Computed values

Within PBEsol, Li(Mg) (next to 2 Au, 8 Mg and 2 Pd) in Au₂PdMg₈ (space group Immm) (1 in 32) is found to have a substitution energy E_sub of -0.15 eV.

Ba(Ti) in titanium nitride (TiN) (1 in 27) was studied in r²SCAN+D3(BJ)-ATM, where its substitution energy E_sub equals 8.87 eV.

Within optB88-vdW, Pb substituting for Sn in TiSnTaSe6 (space group P3m1) (1 in 4) (remark: doubtful: it includes the strain energy of another functional's geometry) is found to have a substitution energy E_sub of 1.15 eV.

Zr substituting for Sn in Au5Sn (space group R32) (1 in 4) was studied in PBEsol, where its substitution energy E_sub equals -1.55 eV.